When cubic perovskite F3HgRb is calculated with GGA-PBE, the net magnetic moment μ is 0.00 μB/atom.

We ran r2SCAN+rVV10 on Na2O8TeTi2 in C2/m and found that its net magnetic moment μ is 0.00 μB/atom.

We ran r²SCAN on Ti2W3Si3 in P63/mcm and found that its net magnetic moment μ is 0.00 μB/atom.

We ran r2SCAN+U on Cd2MnO4 in I41/amd and found that its net magnetic moment μ is 0.43 μB/atom.

We ran r²SCAN on ScB3C in Pbam and found that its net magnetic moment μ is 0.00 μB/atom.

We ran r²SCAN on Cl3F4KMo2 in C2 and found that its net magnetic moment μ is 0.00 μB/atom.

When CoKMo2O8 in P-3m1 is calculated with r²SCAN, the net magnetic moment μ is 0.00 μB/atom.

When Cd2Co3O8 in P-1 is calculated with r2SCAN+U (remark: the magnetic order is undecided), the net magnetic moment μ is 0.08 μB/atom.

When CoF6Mn2 in P42/mnm is calculated with r2SCAN+U, the net magnetic moment μ is 0.00 μB/atom.

When Zr2Al in I4/mmm is calculated with GGA-PBEsol, the net magnetic moment μ is 0.00 μB/atom.

When BrHPb3S3 in Cm is calculated with r2SCAN+rVV10, the net magnetic moment μ is 0.00 μB/atom.

When Mn3S2Se in Cmcm is calculated with r²SCAN, the net magnetic moment μ is 0.00 μB/atom.